We ran r²SCAN ΔSCF on r²SCAN+rVV10 geometries on an O atom (in a molecule with no bond to the surface; bonded to P) of intact adsorbed BuPO3H2 on amorphous SiO2 with 4.1 Si-CH3 groups/nm² (surface coverage 0.69 nm⁻²) (remark: its lab check passed, but had no case like this; one small patch, and a learned potential made the glass) and found that its EB(O 1s) (adsorbate-free surface E_vac = 0, calibrated to one experimental line) is 535.41 eV, its O 1s core-level shift with respect to the substrate line is -1.93 eV, its initial-state contribution to the substrate-referenced oxygen 1s binding-energy shift is -1.82 eV and its relaxation contribution to the O 1s chemical shift with respect to the substrate peak is -0.11 eV.